DFT results

clean Mo(110) vs. methylated amorphous SiO<sub>2</sub> as a proxy for SiOCH, with Si-CH<sub>3</sub> and OH densities of 2.8 and 1.4 nm⁻², initial uptake of bis(ethylcyclopentadienyl)ruthenium after the inhibitor aniline (100 Pa; a layer with a one-molecule gap in each cell wherever it stays), precursor partial pressure 10 Pa; transition-state theory on optB88-vdW//r2SCAN+rVV10 (no better than guessing on published processes) (remark: r2SCAN+rVV10 missed its lab check on sticking probabilities; first steps on ideal surfaces, not a film's selectivity; one patch of a glass that a learned potential made; the slab may have a lower form; this approach missed its lab check on selectivity; uptake on SiOCH is rough); log10 of the uptake selectivity for Mo(110) over SiOCH (ratio of rates) at 250 °C 14.7; log10 of the uptake selectivity for Mo(110) over SiOCH (ratio of rates) at 350 °C 12.4